DFT results

monoclinic HfO2 (space group P21/c), N on O's site next to a vacancy of O, on the O site with 4 Hf neighbours at a mean 2.20 Å and the O site with 3 Hf neighbours at a mean 2.08 Å, net spin 0 μB at charge +1 and 1 μB at charge 0 by DD-r2SCAN (remark: such values missed their lab check) → vertical emission energy for radiative electron capture at charge state +1 0.91 eV, vertical defect-to-conduction-band transition energy, initial charge 0 3.34 eV
anatase TiO2 (space group I4_1/amd), Ni substituting for Ti (Ni_Ti), net spin moment: 0 μB for charge 0, 1 μB for charge -1 by DD-r2SCAN (remark: the same atoms are lower as another defect; the host also self-traps holes; such values missed their lab check) → vertical emission energy for radiative hole capture at charge state -1 0.31 eV, vertical optical transition energy for hole ionization at q = 0 2.21 eV
diamond cubic Si (space group Fd-3m), complex formed by substitutional Au and a Si interstitial (Au_Si–Si_i), N↑ − N↓ equivalent to 1 μB at q = 0 and 0 μB at q = -1, higher-lying local minimum at q = -1 by DD-r2SCAN (remark: it has rearranged away from the named sites; one charge is never the lowest (negative U); such values missed their lab check) → vertical emission energy for radiative electron capture at charge state 0 0.07 eV, vertical defect-to-conduction-band transition energy, initial charge -1 0.08 eV, vertical emission energy for radiative hole capture at charge state -1 1.06 eV, vertical optical transition energy for hole ionization at q = 0 1.08 eV
monoclinic Ga2O3, complex formed by Mg substituting for Ga and a vacant Ga site (Mg_Ga–Va_Ga), at Ga sites with 4 O neighbors (average 1.84 Å) and 6 O neighbors (average 2.00 Å), spin moment 2 μB in the -2 charge state and 1 μB in the -3 charge state, with the -2 charge state in a metastable structure by HSE06 (remark: the pair isn't bound at some charges; an unsure charge correction; its two charges lie on unlike sites; such energies were too low in their lab check) → vertical emission energy for radiative electron capture at charge state -2 0.84 eV, vertical defect-to-conduction-band transition energy, initial charge -3 3.44 eV
c-In2O3, complex formed by Sn substituting for In and a vacant In site (Sn_In–Va_In), first In site 6-coordinate by O, mean 2.18 Å, second In site 6-coordinate by O, mean 2.19 Å, spin-only moments 1 μB (charge +1) and 0 μB (charge 0) by HISS (remark: one charge is never the lowest (negative U); the host also self-traps holes; such values missed their lab check) → vertical emission energy for radiative hole capture at charge state 0 0.78 eV
cubic Y2O3 (space group Ia-3), Zn on Y's site, on the Y site with 6 O neighbours at a mean 2.28 Å, net spin 3 μB at charge +2 and 2 μB at charge +1, in a metastable form at charge +1 by HISS (remark: the same atoms are lower as another defect; the spin is unsure; such values missed their lab check) → vertical emission energy for radiative electron capture at charge state +2 3.97 eV
4H-SiC (space group P6_3mc), complex formed by P substituting for C and a vacant C site (P_C–Va_C), C(h) and C(k) sites, total magnetization 0 μ_B (q = +1) and 1 μ_B (q = 0) by HISS (remark: one charge is never the lowest (negative U); such values missed their lab check) → vertical emission energy for radiative electron capture at charge state +1 0.45 eV, vertical defect-to-conduction-band transition energy, initial charge 0 1.73 eV, vertical emission energy for radiative hole capture at charge state 0 1.95 eV, vertical optical transition energy for hole ionization at q = +1 3.23 eV
HfZrO4 (space group Pc), complex formed by La substituting for Zr and a vacant O site (La_Zr–Va_O), O position, neighbour shell 1 Hf + 2 Zr averaging 2.11 Å, spin moment 1 μB at q = +2, 0 μB at q = +1 by HSE06 (remark: such energies were too low in their lab check) → vertical emission energy for radiative electron capture at charge state +2 3.69 eV
corundum (Al2O3), complex formed by La substituting for Al and a vacant O site (La_Al–Va_O), N↑ − N↓ equivalent to 0 μB at q = +2 and 1 μB at q = +1, higher-lying local minimum at q = +2 by r2SCAN (remark: such energies were too low in their lab check) → vertical emission energy for radiative electron capture at charge state +2 2.64 eV, vertical defect-to-conduction-band transition energy, initial charge +1 5.50 eV, vertical emission energy for radiative hole capture at charge state +1 1.66 eV, vertical optical transition energy for hole ionization at q = +2 4.51 eV
HfSiO4 (space group I41/amd), Y on Hf's site, net spin 1 μB at charge 0 and 0 μB at charge -1 by HISS (remark: such values missed their lab check) → vertical emission energy for radiative electron capture at charge state 0 5.64 eV, vertical optical transition energy for hole ionization at q = 0 2.57 eV
zinc-blende GaP, Si substituting for P (Si_P), net spin moment: 1 μB for charge 0, 0 μB for charge -1 by DD-r2SCAN (remark: such values missed their lab check) → vertical emission energy for radiative electron capture at charge state 0 2.00 eV, vertical optical transition energy for hole ionization at q = 0 0.35 eV
monoclinic ZrO2 (space group P2_1/c), As substituting for O (As_O), on O bonded to 3 Zr at 2.09 Å on average, magnetization 1 μB per cell at charge +6 and 0 μB per cell at charge +5, not the lowest-energy form at charge +5 by DD-r2SCAN (remark: it has rearranged away from the named sites; one charge is never the lowest (negative U); an unsure charge correction; the host also self-traps holes; such values missed their lab check) → vertical emission energy for radiative hole capture at charge state +5 0.11 eV, vertical optical transition energy for hole ionization at q = +6 3.09 eV
wurtzite ZnO, complex formed by Cu substituting for Zn and interstitial H (Cu_Zn–H_i), net spin moment: 1 μB for charge +1, 0 μB for charge 0 by HISS (remark: such values missed their lab check) → vertical emission energy for radiative electron capture at charge state +1 0.33 eV, vertical defect-to-conduction-band transition energy, initial charge 0 2.30 eV, vertical emission energy for radiative hole capture at charge state 0 1.16 eV, vertical optical transition energy for hole ionization at q = +1 3.13 eV
diamond (C), Sn–vacancy pair (Sn_C–Va_C), net spin moment: 1 μB for charge -1, 0 μB for charge -2 by DD-r2SCAN (remark: such values missed their lab check) → vertical emission energy for radiative electron capture at charge state -1 2.35 eV, vertical defect-to-conduction-band transition energy, initial charge -2 2.43 eV, vertical emission energy for radiative hole capture at charge state -2 3.15 eV, vertical optical transition energy for hole ionization at q = -1 3.24 eV
tetragonal SrTiO3 (space group I4/mcm), Tc substituting for Ti (Tc_Ti), net spin moment: 1 μB for charge +2, 2 μB for charge +1 by HSE06 (remark: depends on the cell's size; may include a distortion of the host itself; such energies were too low in their lab check) → vertical emission energy for radiative electron capture at charge state +2 0.97 eV, vertical defect-to-conduction-band transition energy, initial charge +1 2.81 eV, vertical emission energy for radiative hole capture at charge state +1 0.55 eV, vertical optical transition energy for hole ionization at q = +2 2.39 eV
zinc-blende InP (space group F-43m), Nb on In's site, net spin 0 μB at charge +2 and 1 μB at charge +1 by HISS (remark: such values missed their lab check) → vertical emission energy for radiative electron capture at charge state +2 1.33 eV, vertical optical transition energy for hole ionization at q = +2 0.40 eV